Simulation summary

crystal	space group	case	method	surface formation energy [J/m²]	experiment
ZrO$_2$ (001) surface	P4$_2$/nmc, tetragonal	-	r2SCAN+rVV10	1.66	ZrO2 (tetragonal, P42/nmc): mean surface energy 0.9 J/m² (nanostructure, surface enthalpy, nanocrystalline samples, area from XRD crystallite size, oxide melt solution calorimetry)
Sn$_2$Mg$_6$La (113) surface	P4/mmm, tetragonal	-	r2SCAN	0.66	-
1T'-TaTe$_2$ (20$\bar{1}$) surface	-	-	r2SCAN+D4	0.17	-
CuV2O6	P-1	(101) surface	r2SCAN+U	0.45	-
TaGa$_{11}$La$_6$O$_{28}$ (100) surface	C2, monoclinic	-	r2SCAN	1.43	-
CaLiP (111) surface	Pnma, orthorhombic	-	r2SCAN	0.94	-
In$_2$Sc$_2$Rb$_2$O$_7$ (10$\bar{1}$1) surface	P$\bar{3}$1m, trigonal	-	r2SCAN	0.96	-
BeHg$_3$Se$_4$ (110) surface	P$\bar{4}$3m, cubic	-	r2SCAN	0.23	-
TiNi$_2$Si (331) surface	Fm$\bar{3}$m, cubic	NSP calculation	r2SCAN	2.01	-
ordered In$_{0.5}$Ga$_{0.5}$As$_{0.5}$P$_{0.5}$ (10$\bar{1}$1) surface	R3m, rhombohedral	-	r2SCAN	0.86	-
Bi$_2$Si$_3$O$_9$ (0001) surface	P6$_3$/m, hexagonal	-	r2SCAN	0.47	-
SnCu$_2$Br$_6$ (01$\bar{1}$2) surface	R$\bar{3}$, rhombohedral	-	r2SCAN	0.09	-
CF-type Al$_2$CaO$_4$ (100) surface	-	-	r2SCAN	1.45	-
Ga$_3$PdSc$_3$ (10$\bar{1}$) surface	C2/m, monoclinic	-	r2SCAN	1.41	-
orthorhombic TiLaO$_3$ (100) surface	-	-	r2SCAN+rVV10	1.45	-
Sr4TeSe3	R3m	(11-23) surface	r2SCAN+rVV10	0.52	-
tetragonal scheelite VBiO$_4$ (001) surface	I4$_1$/a, tetragonal	-	r2SCAN	0.43	-
Ga$_3$AgScTb (11$\bar{2}$0) surface	P3m1, trigonal	-	r2SCAN	1.35	-
NbMo4	C2/m	(201) surface	r2SCAN	3.21	-
SnTl$_3$Zr$_{12}$ (100) surface	Im$\bar{3}$m, cubic	-	r2SCAN	1.63	-
Ga$_2$Bi$_4$S$_9$ (01$\bar{1}$2) surface	P$\bar{3}$c1, trigonal	-	r2SCAN+rVV10	0.33	-
GaZnLuO$_4$ (10$\bar{1}$1) surface	R3m, rhombohedral	-	r2SCAN	1.08	-
GaCo$_4$Fe$_3$ (01$\bar{1}$5) surface	R$\bar{3}$m, rhombohedral	-	r2SCAN	2.63	-
γ-orthorhombic B (102) surface	-	-	r2SCAN	2.58	-
Zr3TiSn4O12	Pm	(021) surface	r2SCAN	0.65	-
ReGe$_2$ (10$\bar{1}$) surface	C2/m, monoclinic	-	r2SCAN	1.43	-
CuLaSi (11$\bar{2}$4) surface	P6$_3$/mmc, hexagonal	-	PBEsol	1.24	-
MnMg$_3$Te$_4$ (113) surface	P$\bar{4}$m2, tetragonal	-	r2SCAN	0.45	-
ilmenite-type TiMnO$_3$ (10$\bar{1}$4) surface	-	-	r2SCAN	0.95	-
ordered GeTe$_{0.25}$Se$_{0.75}$ (10$\bar{1}$4) surface	R3m, rhombohedral	-	r2SCAN+rVV10	0.33	-
Mo$_2$Ta$_2$C$_3$ (31$\bar{1}$) surface	C2/m, monoclinic	-	r2SCAN	1.87	-
Ac$_2$CaGe$_2$ (301) surface	P4/mbm, tetragonal	-	r2SCAN+rVV10	1.13	-